* monoclinic HfO2, vacancy–hydrogen defect pair (V_O–H_i), on the O site with 3 Hf neighbours at a mean 2.08 Å, net spin 1 μB at charge 0 and 0 μB at charge -1, in a metastable form at charge -1: HISS (remark: one charge is never the lowest (negative U); this method missed its lab check) (0/−1) charge transition level above the VBM 5.89 eV, (0/−1) charge transition level below the CBM 0.68 eV